Simulation summary

Compound	Space group	Method	Remark	Result
Cr3NiAl4	P4/mmm	r²SCAN	-	near-Fermi-level density of states (DOS, window half-width ≈ 0.2 eV) 0.387 states/eV per atom; spin polarization ratio near the Fermi energy -48.59 %; maximum site-projected spin moment 2.954 μB
FeAc₂NaSe₆	Fm-3m	r²SCAN	doubtful	spin polarization ratio near the Fermi energy -21.13 %